crystal	symmetry	theory	result	expt.
lithium fluoroborate	#82	HSE06	magnetic moment 0.00 μB/atom	-
Cs3AcCl6	R-3c	PBE	magnetic moment 0.00 μB/atom	-
K2Fe4O7	#162	r²SCAN+U, quasi-harmonic to first order	mean linear thermal expansion at 300 K by r2SCAN+U 9.2 10⁻⁶/K; mean linear thermal expansion from 300 to 1000 K by r2SCAN+U 10.6 10⁻⁶/K; mean Grüneisen parameter at 300 K by r2SCAN+U 1.27	-
Rb3Bi2Br9	#146	r²SCAN	calculated least direct gap 3.89 eV	Rb3Bi2Br9 (orthorhombic, Pnma): band gap = 2.62 eV
RbNaFeO(PO4)	#11	r²SCAN	formation energy -2.20 eV/atom	-
CsAgTe	P63/mmc	r²SCAN+rVV10	density 5.57 g/cm³; cohesive energy 2.92 eV/atom	-
Re2Os2Pt	#194	r²SCAN	density 21.75 g/cm³; energy above competing phases 65 meV/atom; cohesive energy 7.48 eV/atom; states at Fermi level 0.71 per eV per atom	-
CsHgCl3	P3121	r²SCAN+rVV10	shear modulus 7 GPa; Young's modulus 19 GPa	-
iron orthotitanate	#15	r²SCAN+U	density 4.74 g/cm³; energy above competing phases 20 meV/atom	Fe2TiO4 (ulvöspinel, Fd-3m): density = 4.78 g/cm³
Ba2TiReO6	#166	r²SCAN+U	largest atomic moment 1.15 μB; magnetisation 0.00 T	-
Cs3Zn2F7	#139	derived from the RPA on the volume (on PBEsol's orbitals)	density by the RPA 5.25 g/cm³	-
MoP3S2	#166	r²SCAN+rVV10	formation energy -0.46 eV/atom	-